DFT results

Calculations on an O atom (bonded to 1 In and 2 Ga at 1.83 to 2.23 Å) in amorphous phase of InGaZnO$_{4}$ (3 K/ps quench) (non-defective cell, melt-quench realization 2) with HSE06 on r2SCAN geometries (remark: such values missed their lab check; a learned potential made the glass) yield a quadrupole coupling C_Q of ¹⁷O of 4.57 MHz.